{"formula": "Zr3O", "sg": "R32", "xc": "r2SCAN", "electron transport relaxation time τtr at 300 K (Drude model, r2SCAN, incl. any SOC correction) [fs]": 17.3, "electrical resistivity due to phonon scattering at 77 K in the Ziman approximation, using r2SCAN with any correction for spin-orbit interaction [μΩ·cm]": 14.97, "Drude plasma frequency from r2SCAN, SOC-corrected where applicable [eV]": 1.67, "temperature coefficient of the phonon-limited resistivity at 300 K (r2SCAN, with any spin-orbit correction) [% per K]": 0.371, "resistivity anisotropy ρ_max/ρ_min": 2.29, "intrinsic (phonon-limited) resistivity along the easy transport direction at 300 K [μΩ·cm]": 63.51}